Simulation summary

Na₄OBr₂ (space group I4/mmm, tetragonal), (001) facet, 14.5-Å-thick slab by LDA → surface energy per unit area 0.22 J m-2
Y₂GaAlN₄ (space group Cm, monoclinic), (010) facet, 7.0-Å-thick slab by HSE06@PBE → E_vac − E_CBM 1.83 eV
CsSnIBr₂ (space group P4/mmm, tetragonal) by GGA-PBEsol (remark: doubtful: the cell and its end members may not have kept one structure) → mixing enthalpy with respect to Pm3̄m CsSnI₃ and Pm3̄m CsSnBr₃ 4.600 meV/atom
AuAg₉InBi (space group Amm2, orthorhombic) by PET-MAD-S 1.6 (machine-learned potential) → bulk modulus 81 GPa
PtSeTe (space group P3̄m1, trigonal), (101̄0) facet, 6.8-Å-thick slab by GGA-PBEsol → ⟨d_NN⟩ 2.556 angstrom, z_max − z_min of the slab's atomic positions 5.354 angstrom, separation of the closest pair of atoms 2.492 angstrom
T2-MgAl₂C₂ (space group P3̄m1, trigonal), tin on the aluminum site (Sn_Al), 1 out of 12 by GGA-PBEsol → cell parameter a 3.410 angstrom, unit-cell parameter c 5.838 angstrom, avg. dopant–NN distance (4 neighbors) 2.209 angstrom, atomic volume change ΔΩ/Ω_0 3.216 %
WMoS₃Se (space group P3m1, trigonal), iodine on the selenium site (I_Se), 1 out of 4 by PBE+D3(BJ) → ΔE_sub 1.77 eV
MnP-type ZrTe (space group Pnma, orthorhombic), (010) facet, 5.6-Å-thick slab by PET-OMat-S (machine-learned potential) → surface energy per unit area 0.83 J m-2
chalcopyrite CuGaSe₂, (110) facet, 10.0-Å-thick slab by PBE+U → valence band maximum below the vacuum level 5.74 eV
Ba₂Bi₃ (space group Immm, orthorhombic), (010) facet, 11.7-Å-thick slab by revPBE+D3(BJ) → D(E) averaged from about 0.2 eV below to about 0.2 eV above E_F 0.460 states/eV per atom
AlInGa₂Sb₄ (space group Cm, monoclinic) by revPBE (remark: doubtful: it includes the strain energy of another functional's geometry) → heat of formation -0.14 eV/atom
ordered Ge₀.₂₅Si₀.₇₅O₂ (space group P4̄, tetragonal) by GGA-PBEsol → cell parameter a 4.954 angstrom, unit-cell parameter c 7.425 angstrom, ρ 2.596 g/cc, ⟨d_NN⟩ 1.636 angstrom, mean bond length at the Ge site for 4-fold coordination 1.739 angstrom